Calculated properties

[hybrid DFT (HSE06)] sphalerite zinc telluride, Sb dopant on a Zn site (SbZn), spin state with total moment 1 μB for defect charge +2 and 0 μB for defect charge +1: mass-weighted displacement ΔQ between charge states +2 and +1 = 2.38 amu^½ Å, largest atom displacement on changing charge state, +2/+1 = 0.08 Å
[PBEsol on r2SCAN+rVV10 geometries] Ruddlesden-Popper-type Ca4Hf3O10, (001) film, 0% epitaxial strain, P21/c phase, ideal RP cell axes, a ≤ b (remark: this method missed its lab check; the Ruddlesden-Popper cell can't hold tilts that may lower it): clamped-ion permittivity ε_∞,a = 4.27, ε^∞_bb = 4.27, high-frequency dielectric constant along c = 4.21
[PBE0-D3(BJ) on r2SCAN+rVV10 geometries] glassy GeS2, one Cl2 molecule, at the bottleneck in one periodic cell, closest contact 3.04 Å between Cl of the gas and S of the glass, opening centred 1.77 Å from the nearest atom of the undisturbed structure (remark: not checked against measurements; a learned potential made the glass; for the intact gas, which may also react with the glass; the gas reacts beyond the saddle; the barrier is only a lower bound for its path): gas permeation barrier, taken as the maximum insertion energy along the easiest path through the glass with respect to the free gas = 0.32 eV, E_a for diffusion (highest transition state on the easiest route through the glass vs. the most stable site) = 0.72 eV
[DFT (r2SCAN)] wurtzite aluminum nitride [#186], complex formed by the Al vacancy and a Be dopant on an Al site (VAl–BeAl), lowest-energy configuration for each charge state (remark: the spin is unsure; not checked against measurements): V_rel (q = 0) = 1.5 Å^3, formation energy sensitivity to equibiaxial tensile strain in the (001) plane for the defect with charge 0, ∂E_form/∂ε = 1 meV/%, strain derivative of the defect formation energy for uniaxial stress along [100] (tensile strain positive), charge state 0, minimum over defect orientations = 0 meV/%, rate of change of the formation energy with uniaxial-stress tensile strain along [100], q = 0, highest value over orientations = 2 meV/%